At the r²SCAN level, F trapped at a vacancy of N in V₂N (space group P3̄1m) (lowest-energy N site) (remark: not checked against measurements) shows a log10 of the vacancies per host atom needed to trap half of the F (100 °C) of -14.6, a log10 of the vacancies per host atom needed to trap half of the F (400 °C) of -8.4 and a log10 of the vacancies per host atom needed to trap half of the F (800 °C) of -5.5.

At the r²SCAN level, F trapped at a vacancy of C in NbC (space group Fm3̄m) (remark: not checked against measurements) shows a log10 of the vacancies per host atom needed to trap half of the F (100 °C) of -54.7, a log10 of the vacancies per host atom needed to trap half of the F (400 °C) of -29.9 and a log10 of the vacancies per host atom needed to trap half of the F (800 °C) of -18.4.

According to r²SCAN+rVV10 on rescaled r²SCAN geometries, F trapped at a vacancy of Ti in TiB₂ (space group P6/mmm) (remark: not checked against measurements) has a log10 of the vacancies per host atom needed to trap half of the F (100 °C) of -43.0, a log10 of the vacancies per host atom needed to trap half of the F (400 °C) of -24.4 and a log10 of the vacancies per host atom needed to trap half of the F (800 °C) of -15.8.

At the r²SCAN level, F trapped at a vacancy of Co in CoSi₂ (space group Fm3̄m) (remark: not checked against measurements) shows a log10 of the vacancies per host atom needed to trap half of the F (100 °C) of -17.1, a log10 of the vacancies per host atom needed to trap half of the F (400 °C) of -9.5 and a log10 of the vacancies per host atom needed to trap half of the F (800 °C) of -6.0.

According to r²SCAN, F trapped at a vacancy of Si in VSi₂ (space group P6₂22) (remark: not checked against measurements) has a log10 of the vacancies per host atom needed to trap half of the F (100 °C) of -42.6, a log10 of the vacancies per host atom needed to trap half of the F (400 °C) of -23.9 and a log10 of the vacancies per host atom needed to trap half of the F (800 °C) of -15.2.